compound; symmetry; system; method; result
TiPd2Zn3; P4mm; (110) surface, 4.5 Å film; PBEsol; "density of states within about 0.2 eV of the Fermi energy 0.678 states/eV per atom; maximum local spin moment 0.000 Bohr magnetons"
rhombohedral Ta-W compound Ta2W3(10-11) surface; R-3m, rhombohedral; thickness t = 15.0 Å; PBEsol; density of states within about 0.2 eV of the Fermi energy 0.646 states/eV per atom